compound	space group	system	expt.	method	remark	highest phonon wavenumber at q = 0 (without LO–TO splitting) [cm^-1]
ordered AlAs0.25Sb0.75	P3m1	-	-	DFT-PBE	without LO-TO splitting	342
SnGe	F-43m	-	-	DFT-PBE	without LO-TO splitting	218
Al1 As3 Ga2	Imm2	(001)-plane biaxial strain: +0.8%	-	CHGNet 0.3.0 (machine-learned potential)	without LO-TO splitting	207
wurtzite CdSe	-	-	-	PBE+D3(BJ)	without LO-TO splitting	186
Sr2TiNbO6	I4/m	-	-	SevenNet-l3i5 (machine-learned potential)	without LO-TO splitting	708
ordered In0.5Ga0.5Se	-	2D sheet	-	DFT-PBEsol	without LO-TO splitting	273
zinc-blende AlP	-	-	zone-centre TO phonon = 54.6 meV (300 K)	PBE+D4	without LO-TO splitting	442
Cl4 Mn1 Ni1	Cmmm	-	-	DFT-PBE	without LO-TO splitting	277
ordered HgS0.5Se0.5	P-4m2	+1% strain along [001], no Poisson relaxation	-	DFT-PBEsol	without LO-TO splitting	223
Pb1 Se1 Te1 Zn1	P3m1	-	-	DFT-r2SCAN	without LO-TO splitting	202
Al3 Bi1 P1 Sb1	P3m1	-	-	PET-OMat-S (machine-learned potential)	without LO-TO splitting	401
HgZnSeTe	R3m	-3% biaxial strain in the (10-10) plane	-	DFT (LDA)	without LO-TO splitting	197
ScGaN2	R-3m	on the lattice of ScInN2	-	DFT-PBE	without LO-TO splitting	510
Ga1 S1	-	2D sheet, biaxially strained in plane by +2.4%	-	PET-OMat-S (machine-learned potential)	without LO-TO splitting	326
HgZnS2	R3m	-	-	DFT-PBE	without LO-TO splitting	306
Bi1 O3 Ti1	Pm-3m	-	-	PET-OMat-S (machine-learned potential)	without LO-TO splitting	485